- YSc2Si4 (Cmcm, no. 63): DFT (r2SCAN) shear modulus G 63 GPa, elastic modulus 154 GPa
- HgSnSbAs (Cc, no. 9): r²SCAN+rVV10 shear modulus G 22 GPa, elastic modulus 58 GPa
- Sc2Zr3N4 (C2/m, no. 12): DFT (r2SCAN) shear modulus G 131 GPa, elastic modulus 322 GPa
- TbFe2GeN (Cmcm, no. 63): DFT (r2SCAN) shear modulus G 78 GPa, elastic modulus 197 GPa
- Ba2V5O9 (P4/mmm, no. 123): DFT (r2SCAN) shear modulus G 112 GPa, elastic modulus 278 GPa
- Hf2FeSi2 (C2/m, no. 12): DFT (r2SCAN) shear modulus G 105 GPa, elastic modulus 256 GPa
- HfP (P-6m2, no. 187): r²SCAN+rVV10 shear modulus G 98 GPa, elastic modulus 241 GPa
- Cu6ZnAl6 (Immm, no. 71): DFT (r2SCAN) shear modulus G 35 GPa, elastic modulus 95 GPa
- CuAl24B7N32 (P1): DFT (r2SCAN) shear modulus G 122 GPa, elastic modulus 304 GPa
- Zr2NbB6 (P6/mmm, no. 191): DFT (r2SCAN) shear modulus G 228 GPa, elastic modulus 529 GPa
- Tl2PbZrS4 (C2/c, no. 15): DFT (r2SCAN) shear modulus G 24 GPa, elastic modulus 61 GPa
- MgGa8V7O24 (P-3m1, no. 164): r²SCAN+U shear modulus G 81 GPa, elastic modulus 215 GPa